Relaxed structures from a DFT study of the etch step (*Si)Ge(OH)3 + H2O(g) → *SiH + Ge(OH)4(g) (H2O breaking the last Ge-Si back bond; once the site has reacted with 2 H2O) on Si0.5Ge0.5(100)-(2×1), with one H on each dimer atom

They can include metastable forms, forms that only their symmetry keeps from distorting, and reference structures, such as a clean host or a free molecule. Many lattices were held, and may come from another functional. Learned potentials proposed many of the starting structures, and made any amorphous part.

A slab (28 Ge, 28 H, 3 O and 28 Si atoms), relaxed in r2SCAN+rVV10 with the first 32 atoms held:
87
Lattice="11.0667 0 0 0 11.0667 0 0 0 27.5" pbc="T T F"
H 3.598 0.842 6.015
H 9.121 0.841 6.005
H 4.704 1.916 6.021
H 10.257 1.954 6.036
H 0.807 3.582 6.037
H 6.372 3.599 6.017
H 1.93 4.685 6.029
H 7.483 4.721 6.046
H 9.133 6.326 6.044
H 3.584 6.371 6
H 4.724 7.489 6.036
H 10.237 7.505 6.044
H 0.831 9.102 6.049
H 6.342 9.119 6.042
H 1.928 10.234 6.017
H 7.467 10.225 6.018
Ge 2.767 0 6.959
Ge 8.3 0 6.959
Si 0 2.767 6.959
Ge 5.533 2.767 6.959
Ge 2.767 5.533 6.959
Si 8.3 5.533 6.959
Si 0 8.3 6.959
Si 5.533 8.3 6.959
Si 1.383 1.383 8.343
Ge 6.917 1.383 8.343
Si 4.15 4.15 8.343
Ge 9.683 4.15 8.343
Si 1.383 6.917 8.343
Si 6.917 6.917 8.343
Ge 4.15 9.683 8.343
Ge 9.683 9.683 8.343
Si 2.733 2.78 9.695
Si 0.054 5.52 9.703
Ge 5.533 5.541 9.721
Ge 2.758 8.279 9.748
Si 8.263 8.296 9.668
Si 5.527 11.052 9.723
Ge 0.005 0.051 9.765
Ge 8.334 2.743 9.789
Ge 9.653 6.904 10.988
Ge 4.078 1.322 11.074
Si 1.387 4.141 11.118
Si 6.928 4.166 11.057
Si 1.388 9.689 11.067
Ge 6.916 9.668 11.12
Si 9.728 1.41 11.231
Ge 4.175 6.932 11.234
Ge 5.516 2.791 12.363
Si 8.277 5.541 12.363
Ge 11.022 8.35 12.366
Si 2.701 10.961 12.498
Si 0.066 2.789 12.559
Ge 2.739 5.5 12.617
Si 5.608 8.308 12.62
Ge 8.321 11.055 12.59
Ge 9.667 4.257 13.844
Si 1.417 1.315 13.868
Ge 6.877 1.486 13.89
Si 7.01 6.837 13.865
Ge 1.233 6.961 13.871
Si 9.733 9.636 13.902
Si 4.236 9.768 13.89
Ge 4.23 4.096 13.966
H 1.945 8.096 14.636
Si 5.067 0.546 15.091
Ge 7.829 3.331 15.145
Si 6.104 5.059 15.113
Ge 8.8 7.797 15.143
Si 11.029 0.031 15.197
Ge 3.261 2.197 15.16
Si 10.526 6.066 15.154
H 10.085 0.964 15.882
Ge 3.876 8.513 15.898
O 3.414 6.788 16.028
H 0.735 10.364 16.231
H 5.432 0.156 16.487
H 5.814 5.415 16.535
H 10.891 5.655 16.54
H 4.115 6.347 16.53
H 2.876 2.519 16.62
H 8.218 2.961 16.594
H 8.383 8.167 16.581
O 5.515 8.324 16.625
H 5.901 9.176 16.859
O 2.87 9.449 17.033
H 2.658 8.92 17.812

A slab (28 Ge, 30 H, 4 O and 28 Si atoms), relaxed in r2SCAN+rVV10 with the first 32 atoms held:
90
Lattice="11.0667 0 0 0 11.0667 0 0 0 27.5" pbc="T T F"
H 3.598 0.842 6.015
H 9.121 0.841 6.005
H 4.704 1.916 6.021
H 10.257 1.954 6.036
H 0.807 3.582 6.037
H 6.372 3.599 6.017
H 1.93 4.685 6.029
H 7.483 4.721 6.046
H 9.133 6.326 6.044
H 3.584 6.371 6
H 4.724 7.489 6.036
H 10.237 7.505 6.044
H 0.831 9.102 6.049
H 6.342 9.119 6.042
H 1.928 10.234 6.017
H 7.467 10.225 6.018
Ge 2.767 0 6.959
Ge 8.3 0 6.959
Si 0 2.767 6.959
Ge 5.533 2.767 6.959
Ge 2.767 5.533 6.959
Si 8.3 5.533 6.959
Si 0 8.3 6.959
Si 5.533 8.3 6.959
Si 1.383 1.383 8.343
Ge 6.917 1.383 8.343
Si 4.15 4.15 8.343
Ge 9.683 4.15 8.343
Si 1.383 6.917 8.343
Si 6.917 6.917 8.343
Ge 4.15 9.683 8.343
Ge 9.683 9.683 8.343
Si 2.738 2.764 9.667
Si 0.045 5.527 9.7
Ge 5.532 5.55 9.721
Si 8.249 8.301 9.694
Si 5.528 11.048 9.729
Ge 0.009 0.049 9.766
Ge 8.337 2.742 9.789
Ge 2.759 8.282 9.75
Si 6.943 4.186 11.047
Ge 9.675 6.93 11.013
Ge 4.091 1.342 11.061
Si 1.364 4.086 11.057
Si 1.411 9.711 11.075
Si 9.724 1.397 11.231
Ge 4.158 6.92 11.241
Ge 6.867 9.653 11.172
Ge 5.542 2.801 12.342
Si 8.278 5.564 12.365
Ge 0.014 8.365 12.4
Ge 2.724 5.398 12.52
Si 2.715 11.011 12.497
Si 0.053 2.792 12.553
Ge 8.329 11.036 12.591
Si 5.521 8.302 12.71
Ge 9.663 4.27 13.842
Ge 1.289 6.852 13.798
Si 1.431 1.355 13.874
Ge 6.892 1.489 13.859
Ge 4.239 4.095 13.935
Si 7.006 6.848 13.88
Si 9.76 9.642 13.924
Si 4.143 9.821 13.982
H 2.376 7.711 14.462
Si 5.12 0.57 15.111
Ge 7.819 3.336 15.131
Si 6.094 5.067 15.111
Si 10.564 6.066 15.145
Ge 8.827 7.792 15.146
Si 10.988 0.121 15.194
Ge 3.302 2.21 15.164
H 10.006 1.095 15.756
Ge 3.267 9.054 16.127
H 0.611 10.546 16.34
H 5.59 0.197 16.47
H 5.776 5.406 16.528
H 10.92 5.653 16.531
H 2.906 2.58 16.617
H 8.202 2.962 16.58
O 2.829 5.745 16.604
O 4.586 7.91 16.633
H 8.406 8.15 16.589
H 3.679 6.212 16.719
O 1.757 8.327 16.74
H 1.859 7.358 16.779
H 2.953 4.85 16.939
O 3.319 10.457 17.242
H 4.97 8.202 17.469
H 2.558 10.369 17.83

A slab (28 Ge, 30 H, 4 O and 28 Si atoms), relaxed in r2SCAN+rVV10 with the first 32 atoms held:
90
Lattice="11.0667 0 0 0 11.0667 0 0 0 27.5" pbc="T T F"
H 3.598 0.842 6.015
H 9.121 0.841 6.005
H 4.704 1.916 6.021
H 10.257 1.954 6.036
H 0.807 3.582 6.037
H 6.372 3.599 6.017
H 1.93 4.685 6.029
H 7.483 4.721 6.046
H 9.133 6.326 6.044
H 3.584 6.371 6
H 4.724 7.489 6.036
H 10.237 7.505 6.044
H 0.831 9.102 6.049
H 6.342 9.119 6.042
H 1.928 10.234 6.017
H 7.467 10.225 6.018
Ge 2.767 0 6.959
Ge 8.3 0 6.959
Si 0 2.767 6.959
Ge 5.533 2.767 6.959
Ge 2.767 5.533 6.959
Si 8.3 5.533 6.959
Si 0 8.3 6.959
Si 5.533 8.3 6.959
Si 1.383 1.383 8.343
Ge 6.917 1.383 8.343
Si 4.15 4.15 8.343
Ge 9.683 4.15 8.343
Si 1.383 6.917 8.343
Si 6.917 6.917 8.343
Ge 4.15 9.683 8.343
Ge 9.683 9.683 8.343
Si 2.725 2.799 9.669
Si 0.048 5.526 9.71
Ge 5.528 5.537 9.724
Ge 2.754 8.278 9.747
Si 8.276 8.29 9.689
Si 5.538 11.049 9.719
Ge 11.064 0.045 9.766
Ge 8.334 2.742 9.79
Ge 4.099 1.376 11.011
Ge 9.692 6.924 11.037
Si 1.368 4.123 11.108
Si 6.936 4.171 11.059
Si 1.396 9.7 11.066
Ge 6.909 9.655 11.137
Si 9.716 1.399 11.235
Ge 4.15 6.914 11.235
Ge 5.535 2.78 12.364
Si 8.271 5.551 12.367
Ge 0.033 8.354 12.446
Si 2.73 11.047 12.395
Si 0.041 2.785 12.562
Ge 2.716 5.455 12.61
Si 5.564 8.3 12.621
Ge 8.323 11.043 12.611
Si 1.427 1.317 13.834
Ge 9.61 4.22 13.85
Si 4.17 9.819 13.793
Ge 6.841 1.438 13.917
Si 6.978 6.835 13.861
Si 9.746 9.632 13.933
Ge 4.229 4.076 13.955
Ge 1.244 6.866 13.95
H 3.27 9.048 14.699
H 2.097 7.713 14.909
Si 5.026 0.477 15.113
Ge 3.265 2.172 15.145
Si 6.07 5.065 15.127
Ge 8.774 7.79 15.141
Ge 7.771 3.306 15.156
Si 10.461 6.017 15.161
Si 0.094 11.006 15.201
H 0.992 10.167 16.045
H 10.35 0.803 16.108
H 4.09 8.536 16.27
H 5.367 0.031 16.495
H 5.762 5.419 16.54
H 2.857 2.504 16.605
H 8.187 2.957 16.603
O 2.681 5.457 16.604
H 10.787 5.627 16.565
H 8.338 8.152 16.578
O 4.482 7.84 16.818
H 3.084 4.638 16.921
Ge 3.235 6.84 17.548
H 1.017 7.354 17.724
O 1.83 7.87 17.786
O 3.94 6.157 19.005
H 4.672 6.697 19.322

A slab (28 Ge, 30 H, 4 O and 28 Si atoms), relaxed in r2SCAN+rVV10 with the first 32 atoms held:
90
Lattice="11.0667 0 0 0 11.0667 0 0 0 27.5" pbc="T T F"
H 3.598 0.842 6.015
H 9.121 0.841 6.005
H 4.704 1.916 6.021
H 10.257 1.954 6.036
H 0.807 3.582 6.037
H 6.372 3.599 6.017
H 1.93 4.685 6.029
H 7.483 4.721 6.046
H 9.133 6.326 6.044
H 3.584 6.371 6
H 4.724 7.489 6.036
H 10.237 7.505 6.044
H 0.831 9.102 6.049
H 6.342 9.119 6.042
H 1.928 10.234 6.017
H 7.467 10.225 6.018
Ge 2.767 0 6.959
Ge 8.3 0 6.959
Si 0 2.767 6.959
Ge 5.533 2.767 6.959
Ge 2.767 5.533 6.959
Si 8.3 5.533 6.959
Si 0 8.3 6.959
Si 5.533 8.3 6.959
Si 1.383 1.383 8.343
Ge 6.917 1.383 8.343
Si 4.15 4.15 8.343
Ge 9.683 4.15 8.343
Si 1.383 6.917 8.343
Si 6.917 6.917 8.343
Ge 4.15 9.683 8.343
Ge 9.683 9.683 8.343
Si 2.733 2.779 9.695
Si 0.054 5.52 9.704
Ge 5.532 5.541 9.721
Ge 2.759 8.279 9.749
Si 8.263 8.297 9.668
Si 5.528 11.052 9.724
Ge 0.005 0.05 9.765
Ge 8.333 2.743 9.789
Ge 9.652 6.904 10.988
Ge 4.077 1.319 11.075
Si 1.386 4.139 11.118
Si 6.926 4.166 11.055
Si 1.389 9.69 11.069
Ge 6.917 9.668 11.122
Si 9.727 1.408 11.231
Ge 4.177 6.933 11.234
Ge 5.516 2.79 12.363
Si 8.272 5.542 12.36
Ge 11.02 8.353 12.365
Si 2.705 10.957 12.502
Si 0.067 2.783 12.558
Ge 2.74 5.501 12.615
Si 5.608 8.309 12.622
Ge 8.32 11.057 12.594
Ge 9.66 4.248 13.832
Si 1.419 1.313 13.87
Ge 6.872 1.485 13.894
Si 7.007 6.836 13.866
Ge 1.235 6.965 13.868
Si 9.733 9.637 13.905
Si 4.235 9.76 13.897
Ge 4.227 4.093 13.966
H 1.944 8.088 14.654
Si 5.063 0.544 15.096
Ge 7.825 3.332 15.147
Si 6.098 5.06 15.115
Si 10.517 6.059 15.131
Ge 8.797 7.797 15.141
Si 11.047 0.013 15.203
Ge 3.26 2.195 15.163
H 10.118 0.931 15.927
Ge 3.897 8.577 15.956
O 3.376 6.851 16.146
H 0.773 10.325 16.207
H 5.427 0.169 16.493
H 5.804 5.421 16.534
H 10.871 5.627 16.517
H 2.872 2.523 16.621
H 8.221 2.968 16.595
H 4.102 6.407 16.609
H 8.404 8.152 16.589
O 5.583 8.349 16.551
H 5.862 9.103 17.082
O 3.024 9.563 17.13
H 1.89 6.992 17.381
H 2.355 9.017 17.594
H 0.472 7.337 17.889
O 1.404 7.52 18.042

A slab (28 Ge, 30 H, 4 O and 28 Si atoms), relaxed in r2SCAN+rVV10 with the first 32 atoms held:
90
Lattice="11.0667 0 0 0 11.0667 0 0 0 27.5" pbc="T T F"
H 3.598 0.842 6.015
H 9.121 0.841 6.005
H 4.704 1.916 6.021
H 10.257 1.954 6.036
H 0.807 3.582 6.037
H 6.372 3.599 6.017
H 1.93 4.685 6.029
H 7.483 4.721 6.046
H 9.133 6.326 6.044
H 3.584 6.371 6
H 4.724 7.489 6.036
H 10.237 7.505 6.044
H 0.831 9.102 6.049
H 6.342 9.119 6.042
H 1.928 10.234 6.017
H 7.467 10.225 6.018
Ge 2.767 0 6.959
Ge 8.3 0 6.959
Si 0 2.767 6.959
Ge 5.533 2.767 6.959
Ge 2.767 5.533 6.959
Si 8.3 5.533 6.959
Si 0 8.3 6.959
Si 5.533 8.3 6.959
Si 1.383 1.383 8.343
Ge 6.917 1.383 8.343
Si 4.15 4.15 8.343
Ge 9.683 4.15 8.343
Si 1.383 6.917 8.343
Si 6.917 6.917 8.343
Ge 4.15 9.683 8.343
Ge 9.683 9.683 8.343
Si 2.733 2.781 9.694
Si 0.052 5.521 9.703
Ge 5.533 5.54 9.724
Ge 2.76 8.278 9.749
Si 8.262 8.297 9.667
Si 5.529 11.05 9.724
Ge 0.004 0.051 9.764
Ge 8.332 2.745 9.789
Ge 9.642 6.898 10.986
Ge 4.08 1.32 11.071
Si 1.393 4.147 11.116
Si 6.926 4.164 11.061
Si 1.383 9.685 11.066
Ge 6.92 9.668 11.125
Si 9.727 1.411 11.23
Ge 4.176 6.934 11.239
Ge 5.518 2.783 12.365
Si 8.268 5.541 12.371
Ge 11.012 8.343 12.358
Si 0.065 2.796 12.549
Si 2.702 10.959 12.49
Ge 2.746 5.499 12.625
Si 5.611 8.31 12.626
Ge 8.321 11.062 12.598
Ge 9.661 4.248 13.84
Si 1.428 1.33 13.85
Ge 6.886 1.497 13.902
Si 7 6.829 13.882
Ge 1.233 6.968 13.866
Si 9.727 9.626 13.9
Si 4.238 9.783 13.893
Ge 4.249 4.102 13.967
H 1.902 8.119 14.649
Si 5.064 0.56 15.091
Si 10.515 6.067 15.136
Si 11.055 0.019 15.165
Ge 3.262 2.212 15.152
Ge 7.815 3.358 15.152
Si 6.075 5.084 15.17
Ge 8.79 7.799 15.153
O 3.759 6.674 15.611
Ge 3.962 8.422 15.848
H 10.167 0.902 15.975
H 0.802 10.32 16.159
H 3.337 6.303 16.425
H 5.397 0.18 16.499
H 10.868 5.648 16.528
H 2.859 2.524 16.611
H 8.243 2.951 16.581
H 5.851 5.385 16.604
H 8.399 8.166 16.596
O 5.574 8.419 16.618
H 2.111 9.414 16.884
H 5.806 9.292 16.958
O 2.861 8.889 17.195
H 1.536 5.895 17.827
O 2.442 6.198 17.947
H 2.385 7.171 17.976

A slab (28 Ge, 30 H, 4 O and 28 Si atoms), relaxed in r2SCAN+rVV10 with the first 32 atoms held:
90
Lattice="11.0667 0 0 0 11.0667 0 0 0 27.5" pbc="T T F"
H 3.598 0.842 6.015
H 9.121 0.841 6.005
H 4.704 1.916 6.021
H 10.257 1.954 6.036
H 0.807 3.582 6.037
H 6.372 3.599 6.017
H 1.93 4.685 6.029
H 7.483 4.721 6.046
H 9.133 6.326 6.044
H 3.584 6.371 6
H 4.724 7.489 6.036
H 10.237 7.505 6.044
H 0.831 9.102 6.049
H 6.342 9.119 6.042
H 1.928 10.234 6.017
H 7.467 10.225 6.018
Ge 2.767 0 6.959
Ge 8.3 0 6.959
Si 0 2.767 6.959
Ge 5.533 2.767 6.959
Ge 2.767 5.533 6.959
Si 8.3 5.533 6.959
Si 0 8.3 6.959
Si 5.533 8.3 6.959
Si 1.383 1.383 8.343
Ge 6.917 1.383 8.343
Si 4.15 4.15 8.343
Ge 9.683 4.15 8.343
Si 1.383 6.917 8.343
Si 6.917 6.917 8.343
Ge 4.15 9.683 8.343
Ge 9.683 9.683 8.343
Si 2.734 2.777 9.694
Si 0.052 5.521 9.703
Ge 5.532 5.541 9.719
Ge 2.76 8.278 9.749
Si 8.26 8.298 9.669
Si 5.53 11.052 9.727
Ge 0.006 0.049 9.764
Ge 8.332 2.743 9.79
Ge 9.646 6.902 10.986
Ge 4.082 1.321 11.078
Si 1.386 4.137 11.112
Si 6.925 4.169 11.054
Si 1.388 9.687 11.068
Ge 6.915 9.666 11.13
Si 9.726 1.404 11.228
Ge 4.179 6.933 11.235
Ge 5.512 2.803 12.366
Si 8.267 5.544 12.361
Ge 11.016 8.346 12.361
Si 0.055 2.792 12.548
Si 2.704 10.956 12.5
Ge 2.738 5.496 12.607
Si 5.608 8.305 12.633
Ge 8.326 11.053 12.601
Si 1.418 1.327 13.849
Ge 9.661 4.259 13.83
Ge 6.89 1.508 13.887
Si 7.014 6.837 13.881
Ge 1.236 6.958 13.855
Si 9.739 9.624 13.913
Si 4.228 9.76 13.91
Ge 4.241 4.121 13.976
H 1.98 8.08 14.603
Si 5.069 0.565 15.066
Ge 3.257 2.216 15.144
Si 10.541 6.044 15.149
Si 0.001 0.013 15.184
Ge 7.821 3.359 15.152
Si 6.089 5.089 15.16
Ge 8.822 7.777 15.158
H 10.163 0.912 15.963
Ge 3.98 8.544 15.985
O 3.456 6.878 16.245
H 0.828 10.326 16.165
H 5.414 0.183 16.473
H 10.876 5.544 16.508
O 5.676 8.356 16.519
H 2.866 2.499 16.614
H 8.231 2.962 16.589
H 5.79 5.448 16.568
H 2.549 6.894 16.611
H 8.426 8.147 16.6
H 6.132 9.206 16.555
H 2.988 10.383 17.077
O 3.078 9.444 17.274
O 0.997 7.721 17.424
H 1.587 8.486 17.588
H 0.722 7.402 18.288

A slab (28 Ge, 30 H, 4 O and 28 Si atoms), relaxed in r2SCAN+rVV10 with the first 32 atoms held:
90
Lattice="11.0667 0 0 0 11.0667 0 0 0 27.5" pbc="T T F"
H 3.598 0.842 6.015
H 9.121 0.841 6.005
H 4.704 1.916 6.021
H 10.257 1.954 6.036
H 0.807 3.582 6.037
H 6.372 3.599 6.017
H 1.93 4.685 6.029
H 7.483 4.721 6.046
H 9.133 6.326 6.044
H 3.584 6.371 6
H 4.724 7.489 6.036
H 10.237 7.505 6.044
H 0.831 9.102 6.049
H 6.342 9.119 6.042
H 1.928 10.234 6.017
H 7.467 10.225 6.018
Ge 2.767 0 6.959
Ge 8.3 0 6.959
Si 0 2.767 6.959
Ge 5.533 2.767 6.959
Ge 2.767 5.533 6.959
Si 8.3 5.533 6.959
Si 0 8.3 6.959
Si 5.533 8.3 6.959
Si 1.383 1.383 8.343
Ge 6.917 1.383 8.343
Si 4.15 4.15 8.343
Ge 9.683 4.15 8.343
Si 1.383 6.917 8.343
Si 6.917 6.917 8.343
Ge 4.15 9.683 8.343
Ge 9.683 9.683 8.343
Si 2.733 2.782 9.693
Si 0.05 5.526 9.702
Ge 5.531 5.54 9.721
Ge 2.757 8.28 9.749
Si 8.263 8.297 9.669
Si 5.53 11.051 9.724
Ge 0.005 0.048 9.766
Ge 8.334 2.741 9.789
Ge 9.651 6.907 10.993
Ge 4.08 1.322 11.071
Si 1.387 4.148 11.109
Si 6.929 4.167 11.055
Si 1.38 9.681 11.072
Ge 6.919 9.669 11.125
Si 9.726 1.405 11.232
Ge 4.173 6.932 11.235
Ge 5.52 2.788 12.361
Si 8.272 5.544 12.361
Ge 11.02 8.342 12.385
Si 0.058 2.803 12.54
Si 2.697 10.962 12.489
Ge 2.732 5.505 12.618
Si 5.611 8.303 12.621
Ge 8.331 11.043 12.605
Si 1.413 1.335 13.838
Ge 9.675 4.272 13.834
Ge 6.889 1.492 13.892
Si 7.02 6.845 13.872
Ge 1.234 6.954 13.895
Si 9.737 9.622 13.936
Si 4.235 9.773 13.88
Ge 4.239 4.108 13.956
H 1.958 8.099 14.634
Si 5.062 0.557 15.074
Ge 3.255 2.211 15.137
Ge 7.839 3.345 15.14
Si 6.108 5.067 15.114
Si 11.019 0.08 15.18
Si 10.53 6.058 15.184
Ge 8.805 7.782 15.184
H 10.073 1.027 15.84
Ge 3.884 8.511 15.893
O 3.44 6.788 15.997
H 0.741 10.492 16.25
H 5.391 0.161 16.482
H 5.815 5.41 16.537
H 10.863 5.524 16.531
H 2.863 2.511 16.604
H 8.226 2.972 16.589
H 4.093 6.365 16.573
H 8.359 8.147 16.609
O 5.519 8.346 16.616
H 5.921 9.195 16.834
O 2.822 9.249 17.147
H 2.763 10.209 17.07
O 0.24 8.162 17.267
H 1.152 8.513 17.255
H 0.264 7.461 17.926

A slab (27 Ge, 26 H and 28 Si atoms), relaxed in r2SCAN+rVV10 with the first 32 atoms held:
81
Lattice="11.0667 0 0 0 11.0667 0 0 0 27.5" pbc="T T F"
H 3.598 0.842 6.015
H 9.121 0.841 6.005
H 4.704 1.916 6.021
H 10.257 1.954 6.036
H 0.807 3.582 6.037
H 6.372 3.599 6.017
H 1.93 4.685 6.029
H 7.483 4.721 6.046
H 9.133 6.326 6.044
H 3.584 6.371 6
H 4.724 7.489 6.036
H 10.237 7.505 6.044
H 0.831 9.102 6.049
H 6.342 9.119 6.042
H 1.928 10.234 6.017
H 7.467 10.225 6.018
Ge 2.767 0 6.959
Ge 8.3 0 6.959
Si 0 2.767 6.959
Ge 5.533 2.767 6.959
Ge 2.767 5.533 6.959
Si 8.3 5.533 6.959
Si 0 8.3 6.959
Si 5.533 8.3 6.959
Si 1.383 1.383 8.343
Ge 6.917 1.383 8.343
Si 4.15 4.15 8.343
Ge 9.683 4.15 8.343
Si 1.383 6.917 8.343
Si 6.917 6.917 8.343
Ge 4.15 9.683 8.343
Ge 9.683 9.683 8.343
Si 2.727 2.793 9.672
Si 0.049 5.526 9.706
Ge 5.526 5.539 9.723
Ge 2.755 8.278 9.746
Si 8.277 8.293 9.691
Si 5.536 11.052 9.718
Ge 11.065 0.043 9.767
Ge 8.334 2.74 9.787
Ge 4.096 1.367 11.022
Ge 9.698 6.925 11.036
Si 1.364 4.119 11.102
Si 6.933 4.169 11.054
Si 1.403 9.702 11.069
Ge 6.91 9.662 11.137
Si 9.714 1.397 11.234
Ge 4.155 6.92 11.235
Ge 5.534 2.779 12.364
Si 8.275 5.546 12.354
Ge 0.036 8.361 12.448
Si 2.739 11.028 12.417
Si 0.039 2.779 12.56
Ge 2.712 5.456 12.594
Si 5.566 8.313 12.62
Ge 8.319 11.049 12.618
Si 1.431 1.318 13.834
Ge 9.603 4.216 13.842
Si 6.986 6.838 13.837
Si 4.169 9.799 13.835
Ge 6.831 1.443 13.928
Ge 4.22 4.076 13.946
Ge 1.247 6.865 13.945
Si 9.744 9.633 13.935
H 3.33 8.998 14.765
H 2.117 7.663 14.933
Si 5.016 0.485 15.125
Si 6.056 5.085 15.109
Ge 8.78 7.779 15.133
Ge 3.255 2.187 15.157
Ge 7.761 3.32 15.16
Si 10.465 6.003 15.151
Si 0.09 11.015 15.198
H 0.986 10.178 16.047
H 10.346 0.809 16.109
H 5.371 0.064 16.511
H 5.714 5.501 16.501
H 10.81 5.605 16.546
H 2.835 2.538 16.602
H 8.18 2.979 16.609
H 8.335 8.138 16.569
